## clean (0001) surface of ruthenium in comparison with amorphous SiO2 bearing 4.1 OH per square nanometer, initial uptake of tricarbonyl(trimethylenemethane)ruthenium after the inhibitor thiophene (100 Pa; a full layer wherever it stays), precursor at 10 Pa
transition-state theory on r2SCAN+rVV10 (no better than guessing on published processes) results
remark: this method missed its lab check on sticking probabilities; first steps on ideal surfaces, not a film's selectivity; one patch of a glass that a learned potential made; the limits are for a further step that takes 1 s or no time; the reference surface relaxed to a lower form; the slab has a lower form; this approach missed its lab check on selectivity; uptake on Ru(0001) may be too high
lower estimate of log10 of the relative uptake rate, Ru(0001) vs. SiO2, at T = 250 °C: 4.4
lower estimate of log10 of the relative uptake rate, Ru(0001) vs. SiO2, at T = 350 °C: 2.2
upper end of the range of log10(rate on Ru(0001) / rate on SiO2) for uptake at 250 °C: 5.9
upper end of the range of log10(rate on Ru(0001) / rate on SiO2) for uptake at 350 °C: 7.2